Simulation summary

Compound & Space group & Case & Functional & Calculated band gap Eg [eV] \\
\hline
Ag2ClI & R-3m & - & GFN1-xTB (tight binding) & 1.5 \\
Cs3BiSbBr9 & P3m1 & uniaxially strained by -1.2% along [1-100] & DFT-PBE & 2.3 \\